DFT results

Calculations on rhombohedral AlLu$_3$O$_6$ (R-3) with r2SCAN, harmonic yield a lowest optical phonon frequency ω$_{opt}$(Γ) in r2SCAN (< 0 if imaginary) of 96 1/cm, a frequency of the top phonon branch at Γ at the r2SCAN level, ignoring LO-TO splitting of 665 1/cm, a lowest cell-doubling phonon frequency (r2SCAN, negative if imaginary) of 68 1/cm, a frequency of the leading phonon instability in r²SCAN (negative, 0 if no mode is unstable) of 0 1/cm, a highest frequency in the r²SCAN phonon dispersion of 678 1/cm and an average phonon frequency ⟨ω⟩ calculated with r2SCAN of 352 1/cm.

Calculations on hexagonal AcMg$_3$P$_3$ (P6$_3$/mmc) with r²SCAN yield a density ρ of 3.80 g/cm3, an energy above the convex hull of competing phases of 25 meV/atom and an E$_{coh}$ of 3.75 eV atom⁻¹.